| Compound | Space group | Method | Result |
|---|---|---|---|
| NiVP₂ | No. 62 | r2SCAN | average V Bader charge 1.20 e; average Ni Bader charge 0.10 e; average P Bader charge -0.65 e |
| Sc₂Ca | No. 129 | r2SCAN | volume 30.4 Å^3/atom |